First-principles data

Within r²SCAN+U, K4Ni3F10 [I4/mmm] is found to have a largest spin moment within a sphere of 1.74 μB. K2PbPuS4 [#10] was studied in r²SCAN+rVV10, where its largest spin moment within a sphere equals 4.09 μB. RaEu2NiO5 [#71] was studied in r²SCAN+U, where its largest spin moment within a sphere equals 5.98 μB. Within r²SCAN, MnRu2 [#63] is found to have a largest spin moment within a sphere of 3.39 μB. Li2Pb3NpSe6 [#12] was studied in r²SCAN+rVV10, where its largest spin moment within a sphere equals 3.09 μB. LaFeZn11 [C2/m] was studied in r²SCAN, where its largest spin moment within a sphere equals 2.73 μB. Within r²SCAN, MgIr2O6 [#150] is found to have a largest spin moment within a sphere of 0.53 μB. Within r²SCAN+U, AgCoPaO4 [Imma] is found to have a largest spin moment within a sphere of 2.60 μB and a best other order less best altermagnet of -1.8 meV per magnetic atom. Cs2AgRuCl6 [#225] was studied in r²SCAN+rVV10, where its largest spin moment within a sphere equals 0.75 μB. Within r²SCAN+U, Sr3Fe2O8 [R-3m] is found to have a largest spin moment within a sphere of 2.37 μB. Within r²SCAN+U, GdMnSbO6 [#149] is found to have a largest spin moment within a sphere of 6.88 μB. MnPtAuZn [#99] was studied in r²SCAN, where its largest spin moment within a sphere equals 4.06 μB.